Simulation summary

We ran DFT-PBEsol on W4Cr3 (space group C2/m, #12) and found that its average distance from the Cr site to its 8 nearest neighbors is 2.624 Å.